Computed values

transition-state theory on r2SCAN+rVV10 predicts that the reaction Si-H* + MoO2Cl2 → Si-Cl* + MoHO2Cl at a full inhibitor layer of butylphosphonic acid (bound by BuPO3H2 + H* → PC4H10O3* + H2; 5.1 per nm²), less one molecule per cell, on Si(100)-(2×1), with one H on each dimer atom (1.18 nm² cell, gas at 10 Pa) (remark: not checked against measurements; with estimated vibrations) has a Arrhenius activation energy of desorption of the gaseous product (400 °C) of 1.23 eV, a log10 of the prefactor of desorption of the gaseous product in s⁻¹ (400 °C) of 16.7 and a log10 of the rate constant of desorption of the gaseous product in s⁻¹ (400 °C) of 7.6. PBEsol on r2SCAN geometries predicts that Pd substituting for Al at the (110) antiphase boundary in nickel monoaluminide (Pm-3m, No. 221) (1/2[1-11] shift, after a sideways translation away from the ideal geometry) (remark: not checked against measurements; the reference site may not be converged) has a segregation energy (on the site nearest the fault plane, negative if bound) of -0.238 eV. RPBE predicts that an O vacancy near the interface of La-doped HfO2/SiO2 on Si(001) (0.2 Å into the amorphous HfO2 from interface 2, the first interface of SiO2 with HfO2, total charge 0, reaction: the O vacancy + H2 → 2 H on its cations) (remark: one path at one site in one model; the bonds that change differ from those named; not checked against measurements) has an energy of the initial state relative to the neutral site alone and H2 in the gas of 0.95 eV, an energy of the transition state relative to the neutral site alone and H2 in the gas of 1.26 eV and an energy of the final state relative to the neutral site alone and H2 in the gas of 0.72 eV. r2SCAN gives the H interstitial at the Σ9 [1-10](114) symmetrical tilt boundary in bcc Mo (0.21 nm² of boundary per H atom, tensile test along the boundary normal at T = 0 K, in-plane lattice constants held fixed, 36-site bicrystal, shortest in-plane dimension 4.5 Å, boundary separation 14 Å) a mean lateral stress (at the highest normal stress, tension positive) of 14.2 GPa and a shear stress on the boundary plane (at the highest normal stress) of 0.2 GPa.